Calculated properties

| formula | space group | system | functional | theoretical VBM–CBM gap [eV] | experimental value |
|---|---|---|---|---|---|
| IrPd2NiSi2 | P3m1 | - | r²SCAN | 0.00 | - |
| PdCd₃ | Pm3̄m, #221 | - | vdW-DF-cx | 0.00 | - |
| PbZnO₂ | P4mm, #99 | freestanding sheet, 3 layers | r²SCAN | 0.78 | - |
| α-cristobalite SiO₂ | - | - | HSE06 | 7.42 | SiO2 (amorphous, fused silica): band gap = 9.0 eV (298 K) |